Task: estimate the AK13 result for N substituting for O (site 1 of 3) in IrS2O8 (C2/m) (1 in 24).
Answer: net μ_spin per cell 4 μB and maximum spin magnetic moment on a single atom 0.853 μB

Task: estimate the LMBJ result for a Hf-on-Lu substitution (site 2 of 2) in X1-lutetium oxyorthosilicate (1 of 8 replaced).
Answer: net μ_spin per cell 1 μB

Q: What does r²SCAN+D3(BJ) give for Sb substituting for Se in CdHg2S2Se (C2) (1 in 4)?
A: The net μ_spin per cell is 1 μB and the maximum spin magnetic moment on a single atom is 0.309 μB.

Task: estimate the GGA-PBEsol result for a neutral N vacancy (site 1 of 8) in ordered Sc₀.₁₂₅In₀.₁₂₅Al₀.₇₅N (P3m1) (supercell of 64 atoms) (remark: doubtful).
Answer: net μ_spin per cell 0.250 μB and maximum spin magnetic moment on a single atom 0.021 μB

Q: What does HSE03 give for neutral antisite Mn on the Mg sublattice (next to 10 Mg and 2 Mn) in BiMg₁₄Mn (P-6m2) (supercell of 32 atoms) (remark: doubtful)?
A: The net μ_spin per cell is 12.22 μB.

Q: What does TASK give for a neutral lattice vacancy (site 1 of 4) in phosphorus (Amm2) (supercell of 24 atoms) (remark: doubtful)?
A: The net μ_spin per cell is 0.493 μB and the maximum spin magnetic moment on a single atom is 0.060 μB.

Task: estimate the PBEsol+U result for Al substituting for Ti in ilmenite NiTiO3 (R-3) (1 in 8) (remark: not the ground state).
Answer: net μ_spin per cell 15 μB and maximum spin magnetic moment on a single atom 1.735 μB

Task: estimate the GGA-PBEsol result for a Rb-on-Sr substitution in O₆PrSbSr₂ (P2₁/c) (Rb doping level: 25%).
Answer: net μ_spin per cell 3 μB and maximum spin magnetic moment on a single atom 1.460 μB

Task: estimate the GGA-PBEsol result for a Hf-on-In substitution (site 1 of 5) in AlAs₂In₅Sb₄ (Pm) (1 of 10 replaced) (remark: doubtful).
Answer: net μ_spin per cell 0.495 μB and maximum spin magnetic moment on a single atom 0.179 μB

Q: What does vdW-DF2 give for a neutral Br vacancy in Zn2PBr (P-4m2) (32-atom cell) (remark: doubtful: a missing or small moment may come from starting with too little spin, or none)?
A: The net μ_spin per cell is 0.000 μB and the maximum spin magnetic moment on a single atom is 0.000 μB.

Q: What does PBEsol+SOC give for a Cd-on-Zr substitution in zirconium dioxide (Pca2₁) (Cd doping level: 25%)?
A: The net μ_spin per cell is 1.999 μB, the maximum spin magnetic moment on a single atom is 0.446 μB and the largest absolute orbital contribution to an atom's magnetic moment is 0.007 μB.

Q: What does BEEF-vdW give for a Fe-on-Ni substitution (next to 4 Ir and 8 Ni) in CuIrNi₆ (P4/mmm) (1 of 24 replaced) (remark: doubtful)?
A: The net μ_spin per cell is 16.29 μB.

Q: What does BLYP give for a Bi-on-Zn substitution in zinc selenite (Pnma) (1 of 8 replaced)?
A: The net μ_spin per cell is 1 μB and the maximum spin magnetic moment on a single atom is 0.362 μB.

Q: What does LMBJ give for C substituting for O (6-fold site) in BaZrO3 (I4/mcm) (4.17% C)?
A: The net μ_spin per cell is 2 μB and the maximum spin magnetic moment on a single atom is 0.739 μB.

Task: estimate the r2SCAN meta-GGA result for Cl substituting for O (site 4 of 4) in LiInW2O8 (C2/c) (1 in 32).
Answer: net μ_spin per cell 1 μB and maximum spin magnetic moment on a single atom 0.359 μB

Q: What does mBEEF give for Lu substituting for Sr in SrO2 (Cmcm) (1 in 12)?
A: The net μ_spin per cell is 1 μB and the maximum spin magnetic moment on a single atom is 0.451 μB.